{"formula": "a-SiN:H with 20 at.% H (Si₄₄N₆₂H₂₆ model)", "case": "one H2O molecule, at one cell's limiting aperture, a ring window of 9 Si and 9 N atoms, centered 1.4 Å from the closest atom of the undeformed glass, nearest contact H–N 1.49 Å", "xc": "r2SCAN+rVV10", "remark": "not checked against measurements; the glass is a bond-switching model; for the intact gas, which may also react with the glass", "permeation barrier (highest point on the lowest-barrier path through the glass, relative to the free gas) [eV]": 0.93, "energy barrier for diffusion along the easiest path through the glass (highest point minus lowest-energy site) [eV]": 1.75, "zero-point energy correction to the permeation barrier [eV]": 0.11}
{"formula": "isolated neutral Si–Xe atom pair", "case": "lowest electronic state found, unrestricted calculation", "xc": "scalar-relativistic r2SCAN", "N↑ − N↓ at 0.25 Å separation": 2, "N↑ − N↓ at 0.3 Å separation": 2, "N↑ − N↓ at 0.35 Å separation": 2, "N↑ − N↓ at 0.4 Å separation": 2, "N↑ − N↓ at 0.45 Å separation": 2, "N↑ − N↓ at 0.5 Å separation": 4}
{"formula": "gaseous Nb(SiH3)F4", "case": "name: tetrafluoro(silyl)niobium", "xc": "ωB97X-D3(BJ)", "Hirshfeld partial charge on niobium [e]": 0.95, "net Hirshfeld charge of the SiH3 fragment [e]": -0.01, "minimum Hirshfeld charge on a single F atom [e]": -0.24, "most positive stockholder (Hirshfeld) charge of any F atom [e]": -0.23}
{"formula": "InP", "case": "interstitial Al, atoms exchanged with reservoirs of the pure elements", "xc": "r2SCAN+rVV10 with HSE06 band edges", "remark": "a lower state may be missing; an unsure finite-size correction; not checked against measurements", "midgap formation energy [eV]": 1.81, "favoured charge state with the Fermi energy at the middle of the band gap [e]": 3}